DFT results

Calculations on a film with its surfaces parallel to the (100) planes of YbCu2Si2 (around 8 angstroms thick, outermost copper swapped out for silver) with hybrid DFT (HSE06) yield a calculated VBM–CBM gap of 0.00 eV.
Calculations on Ti6V2FePt3N3 (C2/m) with hybrid DFT (HSE06) yield a calculated VBM–CBM gap of 0.00 eV.
Calculations on Sr2AlGeAs(100) (P2_1/m, monoclinic) (14.6 Å slab) with HISS yield a calculated VBM–CBM gap of 0.71 eV.
With HSEsol, we obtain for MnP-type MoAs a calculated VBM–CBM gap of 0.00 eV.
Calculations on Sn4SbP2(10-11) (R-3m, rhombohedral) (10.5 Å slab) with TASK yield a calculated VBM–CBM gap of 0.00 eV.
With hybrid DFT (HSE06), we obtain for K2TeI3Br (Fmm2) a calculated VBM–CBM gap of 2.41 eV.
With SOGGA, we obtain for ordered Cd0.5Zn0.5Te (Pmc2_1, orthorhombic) a calculated VBM–CBM gap of 0.95 eV.
Calculations on TaMo2CN2(11-20) (P-6m2, hexagonal) (7.2 Å slab) with hybrid DFT (HSE06) yield a calculated VBM–CBM gap of 0.00 eV.
With hybrid DFT (HSE06), we obtain for NbReS2Te2(110) (Imm2, orthorhombic) (15.3 Å slab) a calculated VBM–CBM gap of 0.00 eV.
With DFT (r2SCAN), we obtain for ordered In0.8Al0.2As0.4Sb0.6(100) (Imm2, orthorhombic) (6.6 Å slab) a calculated VBM–CBM gap of 0.31 eV.
With hybrid DFT (HSE06), we obtain for a film with its surfaces parallel to the (001) planes of MoCo2 (~8 Å thick ({0001} of the parent hexagonal lattice)) a calculated VBM–CBM gap of 0.00 eV.
Calculations on Sc4Ta2B3C (P1) with hybrid DFT (HSE06) yield a calculated VBM–CBM gap of 0.00 eV.